First-principles data

Within r²SCAN, the (100) surface plane of Ag<sub>5</sub>MgCa (I-4m2, tetragonal) (film thickness 7.1 Å) is found to have a workfunction of 4.00 eV.
The (100) surface of Sc2Zn2Sn (P4/mbm) (6.8 Å film) was studied in r2SCAN+SOC, where its computed band-gap energy equals 0.00 eV.
Pd<sub>4</sub>Zr<sub>3</sub>P<sub>2</sub>As<sub>2</sub> (I-42m, tetragonal) was studied in rSCAN, where its hole effective mass (harmonic mean over directions) equals 0.307 m_0.
Within HSE06, AlNaFr<sub>2</sub>Cl<sub>6</sub> (Fm-3m, cubic) is found to have a computed maximum gap around the Fermi energy of 5.383 eV and a computed electronic gap between occupied and empty levels of 5.383 eV.
Within PET-OMAD-S (machine-learned potential), the (010) surface plane of ordered Hf<sub>0.5</sub>Ti<sub>0.5</sub>N (Pmmn, orthorhombic) (film thickness 6.6 Å) is found to have a γ<sub>surf</sub> of 1.37 J/m2.
Within r2SCAN+rVV10, a nanosheet of NiTaTe<sub>2</sub> (Pmna, orthorhombic) (N = 2 layers) is found to have a near-Fermi-level density of states (DOS, window half-width ≈ 0.2 eV) of 0.467 states/eV per atom.
Within PET-OMAD-S+D3(BJ) (machine-learned potential), VTlCs<sub>2</sub>Se<sub>4</sub> (I-42m, tetragonal) is found to have a mean atomic volume of 31.6 Å³/atom.
An As atom occupying a Se lattice site (As<sub>Se</sub>) in Mn<sub>2</sub>Sr<sub>2</sub>OSe<sub>2</sub>F<sub>2</sub> (I4/mmm, tetragonal) (1/8 substitution) was studied in PBEsol (remark: doubtful), where its total magnetization of the cell equals 0.000 μ_B and its largest single-site spin moment (m<sub>max</sub>) equals 3.692 μ_B.
Within GAM, a (10-10) thin film of AlCo<sub>3</sub>Sc<sub>2</sub> (film thickness ~9 Å, plane indexed on the ordered lattice, Ir replacing the outermost Co atoms) is found to have a near-Fermi-level density of states (DOS, window half-width ≈ 0.2 eV) of 1.238 states/eV per atom, a spin polarisation in the vicinity of the Fermi level of -46.91 % and a largest single-site spin moment (m<sub>max</sub>) of 1.205 μ_B.
Within r²SCAN, Be substituting for Si in TaSi2 (P3212) (1 in 18) is found to have a unit cell dimension a of 4.766 Å, a c of 6.557 Å, a mean distance between the dopant and its 14 nearest neighbours of 2.810 Å and a relative variation of the volume per atom of -0.564 %.
CuNiZn2Si (P2/m) was studied in PBEsol, where its computed band-gap energy equals 0.00 eV.
The (100) surface plane of Ni<sub>3</sub>PtFe<sub>3</sub> (I4mm, tetragonal) (film thickness 3.8 Å) was studied in HSE06, where its total magnetic moment per atom equals 1.86 μB per atom.